Calculated properties

At the LAK + Boltzmann transport with a constant relaxation time level, Sc3Ni4Si4 (Immm) (crystal structure from r²SCAN, cell edges a, b, c in order of increasing length) (remark: the same calculation in r2SCAN missed its lab check on Hall coefficients for a constant mean free path; a component's sign depends on the scattering that is assumed) shows a low-field ordinary Hall constant at 295 K for a field applied along the a direction (positive if hole-like) of 7.72 ×10⁻¹⁰ m³/C, an ordinary RH at 295 K (H ∥ b, low-field limit, negative if electron-like) of 4.36 ×10⁻¹⁰ m³/C, a low-field ordinary Hall coefficient RH at 295 K for B ∥ c of 1.69 ×10⁻¹⁰ m³/C and an ordinary RH at 295 K (low-field limit, directional average, negative if electron-like) of 4.59 ×10⁻¹⁰ m³/C.
At the PBEsol + Boltzmann transport with a constant mean free path level, titanium diarsenide (TiAs2) (Pnnm) (structure optimized with r2SCAN, axes chosen so that b > a > c) (remark: the same calculation in r2SCAN missed its lab check; so anisotropic that a polycrystal's value can lie far from the mean) shows a low-field ordinary Hall constant at 295 K for a field applied along the a direction (positive if hole-like) of -4.34 ×10⁻¹⁰ m³/C, an ordinary RH at 295 K (H ∥ b, low-field limit, negative if electron-like) of -0.014 ×10⁻¹⁰ m³/C, a low-field ordinary Hall coefficient RH at 295 K for B ∥ c of -36.8 ×10⁻¹⁰ m³/C and an ordinary RH at 295 K (low-field limit, directional average, negative if electron-like) of -13.7 ×10⁻¹⁰ m³/C.
According to PBEsol + Boltzmann transport with a constant relaxation time, Rh3Se8 (R-3) (after r2SCAN structural relaxation) (remark: the same calculation in r2SCAN missed its lab check on Hall coefficients for a constant mean free path; so anisotropic that a polycrystal's value can lie far from the mean) has a low-field ordinary Hall constant at 295 K for a field applied along the a direction (positive if hole-like) of -4.99 ×10⁻¹⁰ m³/C, a low-field ordinary Hall coefficient RH at 295 K for B ∥ c of -11.9 ×10⁻¹⁰ m³/C and an ordinary RH at 295 K (low-field limit, directional average, negative if electron-like) of -7.29 ×10⁻¹⁰ m³/C.
According to r2SCAN + Boltzmann transport with a constant relaxation time, Nb2CS MAX phase (after r2SCAN structural relaxation) (remark: this method missed its lab check on Hall coefficients for a constant mean free path; a component's sign depends on the scattering that is assumed; so anisotropic that a polycrystal's value can lie far from the mean) has a low-field ordinary Hall constant at 295 K for a field applied along the a direction (positive if hole-like) of 0.415 ×10⁻¹⁰ m³/C, a low-field ordinary Hall coefficient RH at 295 K for B ∥ c of 1.34 ×10⁻¹⁰ m³/C and an ordinary RH at 295 K (low-field limit, directional average, negative if electron-like) of 0.724 ×10⁻¹⁰ m³/C.
According to r2SCAN + SOC + Boltzmann transport with a constant mean free path, ScPdSn (P-62c) (r2SCAN structure) (remark: the same calculation in r2SCAN missed its lab check; a component's sign depends on the scattering that is assumed; so anisotropic that a polycrystal's value can lie far from the mean) has a low-field ordinary Hall constant at 295 K for a field applied along the a direction (positive if hole-like) of 2.46 ×10⁻¹⁰ m³/C, a low-field ordinary Hall coefficient RH at 295 K for B ∥ c of 1.97 ×10⁻¹⁰ m³/C and an ordinary RH at 295 K (low-field limit, directional average, negative if electron-like) of 2.29 ×10⁻¹⁰ m³/C.
According to r2SCAN + SOC + Boltzmann transport with a constant relaxation time, BaCuBi (P63/mmc) (r2SCAN structure) (remark: the same calculation in r2SCAN missed its lab check on Hall coefficients for a constant mean free path; without dispersion, so weakly bound layers or chains may lie too far apart; its Fermi surface is small, so slight doping could change this greatly; it has a gap, or nearly one, in some functional, so may be no metal; so anisotropic that a polycrystal's value can lie far from the mean) has a low-field ordinary Hall constant at 295 K for a field applied along the a direction (positive if hole-like) of 267 ×10⁻¹⁰ m³/C, a low-field ordinary Hall coefficient RH at 295 K for B ∥ c of 565 ×10⁻¹⁰ m³/C and an ordinary RH at 295 K (low-field limit, directional average, negative if electron-like) of 366 ×10⁻¹⁰ m³/C.
At the r2SCAN + SOC + Boltzmann transport with a constant relaxation time level, fcc iridium (Fm-3m) (after r2SCAN structural relaxation) (remark: the same calculation in r2SCAN missed its lab check on Hall coefficients for a constant mean free path; the mean Hall coefficient's sign depends on the scattering that is assumed) shows an ordinary low-field Hall coefficient RH at 295 K (negative for electrons) of 0.247 ×10⁻¹⁰ m³/C.
According to LAK + Boltzmann transport with a constant relaxation time, barium monosilicide (BaSi) (Cmcm) (structure optimized with r2SCAN, axes chosen so that b > a > c) (remark: the same calculation in r2SCAN missed its lab check on Hall coefficients for a constant mean free path; the mean Hall coefficient's sign depends on the scattering that is assumed; so anisotropic that a polycrystal's value can lie far from the mean) has a low-field ordinary Hall constant at 295 K for a field applied along the a direction (positive if hole-like) of -46.1 ×10⁻¹⁰ m³/C, an ordinary RH at 295 K (H ∥ b, low-field limit, negative if electron-like) of 211 ×10⁻¹⁰ m³/C, a low-field ordinary Hall coefficient RH at 295 K for B ∥ c of -19.6 ×10⁻¹⁰ m³/C and an ordinary RH at 295 K (low-field limit, directional average, negative if electron-like) of 48.5 ×10⁻¹⁰ m³/C.
According to r2SCAN + Boltzmann transport with a constant mean free path, hcp Ca (P63/mmc) (r2SCAN structure) (remark: this method missed its lab check; the mean Hall coefficient's sign depends on the scattering that is assumed; the bands' parts of the mean Hall coefficient nearly cancel, so unequal scattering could change even its sign) has a low-field ordinary Hall constant at 295 K for a field applied along the a direction (positive if hole-like) of 0.192 ×10⁻¹⁰ m³/C, a low-field ordinary Hall coefficient RH at 295 K for B ∥ c of 0.688 ×10⁻¹⁰ m³/C and an ordinary RH at 295 K (low-field limit, directional average, negative if electron-like) of 0.358 ×10⁻¹⁰ m³/C.
According to r2SCAN + Boltzmann transport with a constant relaxation time, Ca5Au4 (P21/c) (structure optimized with r2SCAN, axes chosen so that b > a > c) (remark: this method missed its lab check on Hall coefficients for a constant mean free path) has an ordinary RH at 295 K (low-field limit, directional average, negative if electron-like) of -3.15 ×10⁻¹⁰ m³/C.
According to LAK + Boltzmann transport with a constant mean free path, Hf6PtAl2 (P-62m) (after r2SCAN structural relaxation) (remark: the same calculation in r2SCAN missed its lab check; so anisotropic that a polycrystal's value can lie far from the mean) has a low-field ordinary Hall constant at 295 K for a field applied along the a direction (positive if hole-like) of -4.01 ×10⁻¹⁰ m³/C, a low-field ordinary Hall coefficient RH at 295 K for B ∥ c of 20.3 ×10⁻¹⁰ m³/C and an ordinary RH at 295 K (low-field limit, directional average, negative if electron-like) of 4.08 ×10⁻¹⁰ m³/C.
At the r2SCAN + Boltzmann transport with electron-phonon scattering level, rock-salt zirconium carbide (Fm-3m) (remark: this method missed its lab check on Hall coefficients for a constant mean free path) shows an ordinary low-field Hall coefficient RH at 295 K (negative for electrons) of 3.12 ×10⁻¹⁰ m³/C and a lattice-scattering-limited Hall mobility at 295 K of 17 cm²/Vs.